We ran WC on an Y_{Pd} center in B2 PdIn (1/16 substitution) and found that its average DOS within approximately ±0.4 eV of the Fermi level is 0.425 states/eV per atom.
When a Zn_{Al} center in CuAlSe2 (copper aluminum selenide) (R3m, no. 160) (1/7 substitution) is calculated with r2SCAN, the average DOS within approximately ±0.4 eV of the Fermi level is 0.157 states/eV per atom.